Simulation summary

[LDA] Mn2SeTe, atomically thin sheet: N(E) within ~0.2 eV of EF = 0.713 states/eV per atom, spin polarization around the Fermi energy = 23.02 %, maximum local spin moment = 1.342 μB